DFT results

- triclinic Si6C4SnGe (P1, #1), (001) plane strained biaxially by -0.5%: r²SCAN distance from Sn to its farthest first-shell neighbor 2.538 angstrom, (001) out-of-plane strain 0.366 %
- orthorhombic Au3Cu3Sn2 (Amm2, #38): r²SCAN distance from Sn to its farthest first-shell neighbor 3.250 angstrom
- monoclinic SnGeSb4Te8 (Cm, #8), (100) plane strained biaxially by -0.5%: PBE+D3(BJ) distance from Sn to its farthest first-shell neighbor 3.290 angstrom, (100) out-of-plane strain 0.585 %
- rhombohedral AuIn2Sn2Sb (R3m, #160), (0001) plane strained biaxially by +2.4%: r²SCAN (remark: doubtful) distance from Sn to its farthest first-shell neighbor 3.342 angstrom
- monoclinic Ge9SnSi2 (Cm, #8), ε_[010] = +4.5%, uniaxial: r²SCAN distance from Sn to its farthest first-shell neighbor 2.614 angstrom, average strain perpendicular to the loading direction -0.778 %
- orthorhombic Au4PbSnP4 (Amm2, #38), P = 1 GPa: PBE distance from Sn to its farthest first-shell neighbor 3.306 angstrom, relative volume change -1.214 %
- monoclinic ordered Ge0.75Sn0.25 (P2_1/m, #11), (001) plane strained biaxially by +1.6%: r²SCAN distance from Sn to its farthest first-shell neighbor 2.736 angstrom, (001) out-of-plane strain -0.814 %
- orthorhombic SnGeSeTe (Pmn2_1, #31): rev-vdW-DF2 distance from Sn to its farthest first-shell neighbor 2.856 angstrom
- monoclinic SnPbSSe (Pm, #6), ε_[010] = -0.75%, uniaxial: rev-vdW-DF2 distance from Sn to its farthest first-shell neighbor 2.807 angstrom
- SnSiO4 (P2), at 1.5 GPa: PBEsol distance from Sn to its farthest first-shell neighbor 2.268 angstrom, relative volume change -4.147 %
- monoclinic Ag5CuSn2 (Pm, #6), ε_[100] = -0.5%, uniaxial: PBEsol distance from Sn to its farthest first-shell neighbor 3.028 angstrom, average strain perpendicular to the loading direction 0.195 %
- monoclinic ordered Sn0.125Ge0.875Se (Cm, #8), ε_[100] = -1%, uniaxial: rev-vdW-DF2 distance from Sn to its farthest first-shell neighbor 2.816 angstrom, average strain perpendicular to the loading direction 0.303 %
- monoclinic ordered Sn0.375Si0.125Ge0.5 (Cm, #8), (001) plane strained biaxially by -1%: PBE distance from Sn to its farthest first-shell neighbor 2.797 angstrom, (001) out-of-plane strain 0.726 %
- ε-Cu3Sn (Pmmn, #59), (001) plane strained biaxially by +3.6%: PBEsol distance from Sn to its farthest first-shell neighbor 2.822 angstrom, (001) out-of-plane strain -4.504 %
- orthorhombic TiSnSe4 (Imma, #74), (001) plane strained biaxially by -2.25%: PBEsol distance from Sn to its farthest first-shell neighbor 2.769 angstrom, (001) out-of-plane strain 1.825 %
- SnPtTe4 (P2/m), -3% biaxial strain in the (010) plane: rev-vdW-DF2 distance from Sn to its farthest first-shell neighbor 3.003 angstrom, (010) out-of-plane strain 2.050 %
- monoclinic Cu2CdSnO4 (C2/m, #12), (100) plane strained biaxially by -2.4%: PBEsol distance from Sn to its farthest first-shell neighbor 2.110 angstrom, (100) out-of-plane strain 1.484 %
- Sn3Ge3Si4 (Imm2), +1.2% biaxial strain in the (100) plane: PBE distance from Sn to its farthest first-shell neighbor 2.666 angstrom, (100) out-of-plane strain -0.624 %
- monoclinic Au2Ag3In5Sn2 (Cm, #8), (001) plane strained biaxially by +1%: PBEsol distance from Sn to its farthest first-shell neighbor 3.541 angstrom
- orthorhombic WSnO4, (100) plane strained biaxially by +2%: PBEsol distance from Sn to its farthest first-shell neighbor 2.353 angstrom, (100) out-of-plane strain -1.093 %
- orthorhombic Si2CSn (Pmm2, #25), P = 5 GPa: PBEsol distance from Sn to its farthest first-shell neighbor 2.202 angstrom, relative volume change -4.277 %
- SnZrTi2O8 (Pmm2), at 6 GPa: PBEsol distance from Sn to its farthest first-shell neighbor 2.003 angstrom, relative volume change -3.199 %
- SnGeSiN4 (Pm), +1% biaxial strain in the (001) plane: PBE distance from Sn to its farthest first-shell neighbor 2.111 angstrom, (001) out-of-plane strain -0.835 %
- orthorhombic Pt3Zn3Sn2 (Pmm2, #25): PBEsol distance from Sn to its farthest first-shell neighbor 3.274 angstrom